First-principles data

delafossite AlCuO₂ in R3̄m, No. 166 was studied in DD-r2SCANH with spin-orbit coupling, where its excess of the smallest direct bandgap over the fundamental bandgap at the DD-r2SCANH level equals 0.45 eV.
Within DD-r2SCANH, BeSiN2 in Pca21 is found to have an excess of the smallest direct bandgap over the fundamental bandgap at the DD-r2SCANH level of 0.00 eV.
Within DD-r2SCANH with spin-orbit coupling, Ca₂Cs₂SbAs in Pmma, No. 51 is found to have an excess of the smallest direct bandgap over the fundamental bandgap at the DD-r2SCANH level of 0.08 eV.
La₂NaNS₂ in P3̄m1, No. 164 was studied in DD-r2SCANH with spin-orbit coupling, where its excess of the smallest direct bandgap over the fundamental bandgap at the DD-r2SCANH level equals 0.09 eV.
WMgSiO₆ in P312, No. 149 was studied in DD-r2SCANH with spin-orbit coupling, where its excess of the smallest direct bandgap over the fundamental bandgap at the DD-r2SCANH level equals 0.45 eV.
Within DD-r2SCANH with spin-orbit coupling, SnThCsP₃ in Cmcm, No. 63 is found to have an excess of the smallest direct bandgap over the fundamental bandgap at the DD-r2SCANH level of 0.00 eV.
Within DD-r2SCANH with spin-orbit coupling, Ac3SiN4F in I4/mcm is found to have an excess of the smallest direct bandgap over the fundamental bandgap at the DD-r2SCANH level of 0.04 eV.
TaSr₄Na₆SbO₁₂ in F222, No. 22 was studied in DD-r2SCANH with spin-orbit coupling, where its excess of the smallest direct bandgap over the fundamental bandgap at the DD-r2SCANH level equals 0.07 eV.
Within DD-r2SCANH, Ca₃Li₄Si₂N₆ in C2/m, No. 12 is found to have an excess of the smallest direct bandgap over the fundamental bandgap at the DD-r2SCANH level of 0.08 eV.
Within DD-r2SCANH with spin-orbit coupling, Al₃Ga₅SiO₁₄ in R3, No. 146 is found to have an excess of the smallest direct bandgap over the fundamental bandgap at the DD-r2SCANH level of 0.10 eV.
ScSbF8 in C2/m was studied in DD-r2SCANH with spin-orbit coupling, where its excess of the smallest direct bandgap over the fundamental bandgap at the DD-r2SCANH level equals 0.00 eV.
Within DD-r2SCANH with spin-orbit coupling, chalcopyrite ZnSnN2 in I-42d is found to have an excess of the smallest direct bandgap over the fundamental bandgap at the DD-r2SCANH level of 0.00 eV.
Be₂GeSiAs₄ in Pc, No. 7 was studied in DD-r2SCANH with spin-orbit coupling, where its excess of the smallest direct bandgap over the fundamental bandgap at the DD-r2SCANH level equals 0.11 eV.
Within DD-r2SCANH with spin-orbit coupling, LiSbO₃ in R3̄, No. 148 is found to have an excess of the smallest direct bandgap over the fundamental bandgap at the DD-r2SCANH level of 0.19 eV.
Within DD-r2SCANH with spin-orbit coupling, Be₂CuP₂N₅ in C222₁, No. 20 is found to have an excess of the smallest direct bandgap over the fundamental bandgap at the DD-r2SCANH level of 0.12 eV.
Within DD-r2SCANH with spin-orbit coupling, Ag₂BaSiS₄ in I222, No. 23 is found to have an excess of the smallest direct bandgap over the fundamental bandgap at the DD-r2SCANH level of 0.29 eV.
NbCrInO₇ in P3̄, No. 147 was studied in DD-r2SCANH with spin-orbit coupling, where its excess of the smallest direct bandgap over the fundamental bandgap at the DD-r2SCANH level equals 0.01 eV.
Within DD-r2SCANH with spin-orbit coupling, Al₄ZnPdAs₄ in I4̄, No. 82 is found to have an excess of the smallest direct bandgap over the fundamental bandgap at the DD-r2SCANH level of 0.00 eV.
Within DD-r2SCANH with spin-orbit coupling, Cu₂BaTe₂ in Pnma, No. 62 is found to have an excess of the smallest direct bandgap over the fundamental bandgap at the DD-r2SCANH level of 0.00 eV.
HfRaS₃ in Pnma, No. 62 was studied in DD-r2SCANH with spin-orbit coupling, where its excess of the smallest direct bandgap over the fundamental bandgap at the DD-r2SCANH level equals 0.03 eV.
Within DD-r2SCANH with spin-orbit coupling, ordered CaTe₀.₂S₀.₈ in R3̄m, No. 166 is found to have an excess of the smallest direct bandgap over the fundamental bandgap at the DD-r2SCANH level of 1.18 eV.
Within DD-r2SCANH with spin-orbit coupling, VCuTl₂Te₄ in Fddd, No. 70 is found to have an excess of the smallest direct bandgap over the fundamental bandgap at the DD-r2SCANH level of 0.18 eV.
Within DD-r2SCANH with spin-orbit coupling, Cs₃SbO₄ in Pmmn, No. 59 is found to have an excess of the smallest direct bandgap over the fundamental bandgap at the DD-r2SCANH level of 0.00 eV.
Zn₂CdMg₂Te₅ in I4̄m2, No. 119 was studied in DD-r2SCANH with spin-orbit coupling, where its excess of the smallest direct bandgap over the fundamental bandgap at the DD-r2SCANH level equals 0.00 eV.